First-principles data

| formula | space group | system | theory | remark | ΔE<sub>f</sub> [eV atom⁻¹] | experiment |
|---|---|---|---|---|---|---|
| cubic AgBr<sub>6</sub>InK<sub>2</sub> | Fm-3m, cubic | - | PBEsol | - | -1.20 | - |
| orthorhombic MgTe<sub>2</sub>Zn | Pmn2<sub>1</sub>, orthorhombic | - | MACE-MPA-0 (machine-learned potential) | - | -0.69 | - |
| orthorhombic C<sub>3</sub>Hf<sub>2</sub>Nb | Immm, orthorhombic | - | r2SCAN | doubtful: it includes the strain energy of another functional's geometry | -1.04 | - |
| trigonal CuInSe<sub>2</sub> (copper indium diselenide) | P3m1, trigonal | - | PBE+D3(BJ) | doubtful: it includes the strain energy of another functional's geometry | -0.31 | CuInSe2 (I-42d): formation enthalpy -200 kJ/mol, or -0.52 eV/atom |
| orthorhombic CoCuNi | Imm2, orthorhombic | - | PBEsol | - | 0.09 | - |
| monoclinic Al<sub>4</sub>As<sub>3</sub>P | Pm, monoclinic | - | MACE-MPA-0 (machine-learned potential) | - | -0.52 | - |
| tetragonal Ge<sub>3</sub>IrLa | I4mm, tetragonal | - | r2SCAN | - | -0.79 | - |
| tetragonal Ag<sub>2</sub>Al<sub>3</sub>Ni | P4/mmm, tetragonal | - | PET-OMat-S (machine-learned potential) | - | -0.23 | - |
| zinc-blende GaN | F-43m | - | PET-OMat-S (machine-learned potential) | - | -0.52 | GaN (P63mc): formation enthalpy -160 kJ/mol, or -0.85 eV/atom |
| triclinic GaN<sub>8</sub>Sc<sub>6</sub>Y | P-1, triclinic | - | SevenNet-0 (machine-learned potential) | - | -1.67 | - |
| Eu4Cl5F3 | P-43m | - | SevenNet-l3i5 (machine-learned potential) | - | -2.83 | - |
| rhombohedral Ge<sub>7</sub>Si | R3, rhombohedral | - | SevenNet-l3i5 (machine-learned potential) | - | 0.11 | - |
| trigonal AlIn<sub>2</sub>Sb<sub>3</sub> | P3m1, trigonal | - | LAK | doubtful: it includes the strain energy of another functional's geometry | -0.27 | - |
| fluorite-type Al2Cu | Fm-3m | - | PBEsol+D3 | doubtful: it includes the strain energy of another functional's geometry | -0.16 | Al2Cu (I4/mcm): formation enthalpy -9.75 kcal/mol (298 K) |
| monoclinic Br<sub>2</sub>Cl<sub>4</sub>LiNa<sub>5</sub> | C2, monoclinic | - | PET-MAD-S 1.6 (machine-learned potential) | - | -2.02 | - |
| Sn2SiGe7 | Cm | - | PBEsol | - | 0.04 | - |
| trigonal As<sub>2</sub>B<sub>6</sub>PSb<sub>3</sub> | P31m, trigonal | - | PBE | - | 0.22 | - |
| monoclinic HfSi<sub>2</sub>Ti | P2<sub>1</sub>/m, monoclinic | - | PBE | - | -0.77 | - |
| trigonal SSeSn | P3m1, trigonal | isolated sheet, 1 ML | LDA | - | -0.37 | - |
| monoclinic FePb<sub>2</sub>PdSn<sub>2</sub> | C2, monoclinic | - | PBEsol | - | -0.05 | - |
| Lu4Al3GaO12 | R3 | - | MS2 | doubtful: it includes the strain energy of another functional's geometry | -3.26 | - |
| monoclinic GeN<sub>4</sub>Si<sub>2</sub> | P2<sub>1</sub>/m, monoclinic | - | PET-MAD-S 1.6+D3(BJ) (machine-learned potential) | - | -0.99 | - |
| orthorhombic Hf<sub>2</sub>N<sub>5</sub>Ti<sub>2</sub>Zr | Imm2, orthorhombic | - | r2SCAN+rVV10 | doubtful: it includes the strain energy of another functional's geometry | -2.04 | - |
| monoclinic CO<sub>6</sub>SiTi | P2, monoclinic | - | MACE-MPA-0 (machine-learned potential) | - | -2.34 | - |